{"formula": "half-monolayer (2×1) phase of O in triply coordinated sites on Mo(110)", "case": "surface Mo atom (bonded to H, O and 10 Mo, and to S of the adsorbate; 1.1 Å below the adsorbate-free surface's top heavy atom) beside reacted MeSH (split into CH3S (on Mo) and H (on Mo)), at a coverage of 0.89/nm²", "xc": "PBEsol ΔSCF on r2SCAN+rVV10 geometries", "remark": "its lab check passed, but had no case like this; other products may be lower", "Mo 3d5/2 BE (vs. EF, one-point calibration to experiment) [eV]": 228.13, "Mo 3d5/2 chemical shift referenced to the substrate's own Mo 3d5/2 line [eV]": 0.23}